When CaMgNiH4 [P213] is calculated with an optimally tuned hybrid, the calculated band gap is 2.86 eV.